a complex of one oxygen vacancy and one added hydrogen atom near the boundary between an amorphous Al<sub>2</sub>O<sub>3</sub> film and bixbyite-phase In<sub>2</sub>O<sub>3</sub>(001) (depth in a-Al<sub>2</sub>O<sub>3</sub> = 1.9 Å, relative to interface 1) was studied in r²SCAN (remark: one site in one model; includes a wider rearrangement of the stack; a lower structure may be missing; the passivant doesn't stay bonded at the defect; its depth differs with its charge; not checked against measurements), where its passivation reaction energy (negative if exothermic) exchanging atoms with H2 molecules (Fermi level at mid-gap of bixbyite In2O3) equals -2.16 eV.
the gas-phase dissociation CoCl2(SMe2)⁻ → CoCl(SMe2)⁻ (as loosely held pieces) + Cl was studied in ωB97M-V//ωB97X-D3(BJ) (remark: not checked against measurements; a ground state's spin is unsure), where its dissociation energy at 0 K equals 4.72 eV.
the gas-phase reaction Hf(nPr)4 → HfH(nPr)3 + propene was studied in transition-state theory on PBE0-D3(BJ) (remark: not checked against measurements; the saddle lies below the separated products), where its log10 of the high-pressure rate constant in s⁻¹ (200 °C) equals -0.7, its log10 of the high-pressure rate constant in s⁻¹ (300 °C) equals 1.7 and its log10 of the high-pressure rate constant in s⁻¹ (400 °C) equals 3.4.
Pd<sub>2</sub>In<sub>3</sub> (P-3m1) ((0001) single crystal, transport along [11-20], fully diffuse surface scattering (p = 0)) was studied in r2SCAN + a Boltzmann size-effect model (remark: not checked against measurements; its bulk resistivity comes from a calculation that missed its lab check), where its thin-film resistivity at 295 K (5 nm thick) equals 17.4 μΩ cm, its thin-film resistivity at 295 K (10 nm thick) equals 12.6 μΩ cm and its thin-film resistivity at 295 K (20 nm thick) equals 10.0 μΩ cm.
(La, V) co-doped rutile TiO<sub>2</sub> with 1 La and 1 V on Ti sites in 8 formula units (lowest-energy configuration found, relaxed to zero stress, space group P1, ideal rutile axes with a ≤ b, single domain at 0 K and constant strain) was studied in GGA-PBEsol (remark: the same calculation in r2SCAN+rVV10 missed its lab check; the rutile cell is partly reconstructed; the cell is polar, so this may be a frozen ferroelectric's response; undoped rutile TiO2 comes out much too soft), where its permittivity between fields of ±1 MV/cm (along c) equals 38.8, its polarization induced by 1 MV/cm (along c, in the stiffer sense) equals 3.27 μC/cm², its energy density stored at 1 MV/cm (along c, in the stiffer sense) equals 1.61 J/cm³, its polarization induced by 1 MV/cm (along c, in the softer sense) equals 3.42 μC/cm² and its energy density stored at 1 MV/cm (along c, in the softer sense) equals 1.73 J/cm³.
A Ga atom (bonded to 4 O; 3.51 Å from the defect) at interstitial H (charge +1; as a hydroxyl; nearest metals Zn at 2.3 Å, Ga at 2.4 Å, Ga at 2.7 Å, Zn at 2.8 Å and Zn at 3.2 Å) in amorphous In-Ga-Zn oxide (In:Ga:Zn = 1:1:4) was studied in LAK on r2SCAN geometries (remark: such values missed their lab check; a learned potential made the glass; includes a lasting rearrangement of the glass), where its quadrupole coupling C_Q of ⁷¹Ga equals -13.6 MHz.
A top Y atom (originally bonded to 8 F) carrying 3 hfac (the surface has 3 F fewer) on YF<sub>3</sub> surface with (010) orientation (1.66 nm² surface cell) was studied in r2SCAN+rVV10 (remark: a state may be metastable; crowded by its periodic images), where its Bader charge of the Y atom equals 2.42 e, its total Bader charge of the ligands equals -2.43 e, its outward displacement of the Y atom equals 1.16 Å, its length of the Y atom's shortest bond to the surface equals 2.21 Å and its number of the Y atom's remaining bonds to the surface equals 3.
One Ar atom in a-SiN:H with 20 at.% H (Si<sub>44</sub>N<sub>62</sub>H<sub>26</sub> model) (at the bottleneck of one cell, in a ring of 8 Si and 8 N atoms, centered 1.36 Å from the nearest atom of the unperturbed glass, shortest contact Ar–H 2.22 Å) was studied in r2SCAN+rVV10 (remark: the glass is a bond-switching model), where its length of the hop over the barrier equals 4.6 Å, its largest net move of an atom of the glass in the hop over the barrier equals 0.4 Å, its barrier of that single hop from its shallower side (at coarser settings) equals 1.64 eV and its barrier of that single hop from its deeper side (at coarser settings) equals 2.44 eV.
N2 adsorbed on Ru(0001) precovered with 1.9 (EtCp) per nm² (1.59 nm² cell) was studied in rev-vdW-DF2, where its net Bader charge on the adsorbate equals -0.36 e, its work function change on adsorption equals 0.10 eV and its highest harmonic wavenumber of the adsorbate equals 2040 cm-1.
Within LC-ωPBE-D3(BJ)/SMD//B3LYP-D4, the aqueous cleavage of the Si-Si bond of Si(SiH3)F2-SiH3 (a cluster model of silicon) by HF2⁻ (3 further explicit waters, etchant at 1 mol/L, associative path) (remark: this method missed its lab check) is found to have a Gibbs energy barrier at 25 °C (largest rise from the reactants or any minimum reached first) of 84.2 kJ/mol and a log10 of the Eyring rate per bond in s⁻¹ (25 °C, 1 mol/L of etchant) of -2.0.
the reaction Pt(MeCp)(CH3)3(g) + SiH4(g) → PtSi(s) + cyclo[C(CH2)CHCHCHCH](g) + 3/2 C2H4(g) + 4 H2(g) was studied in RPBE//rev-vdW-DF2 (remark: this method missed its lab check, putting depositions too far uphill), where its electronic reaction energy equals 0.04 eV, its reaction free energy with each gas at 1 bar (200 °C) equals -3.11 eV, its reaction free energy with each gas at 1 bar (300 °C) equals -3.65 eV and its reaction free energy with each gas at 1 bar (400 °C) equals -4.20 eV.
the first intermediate in the aqueous cleavage of the Si-N bond of Si(OH)3-NH2 (a cluster model of silicon nitride) by F⁻ (4 further explicit waters, etchant at 1 mol/L, associative path; at this point: adduct) was studied in ωB97M-V/SMD//B3LYP-D4, where its Si-N Wiberg bond order (bond to the leaving group) equals 0.72, its intrinsic atomic orbital charge on the central Si equals 1.86 e, its intrinsic atomic orbital charge on the leaving N equals -1.01 e and its Si-F Wiberg bond order (new bond) equals 0.42.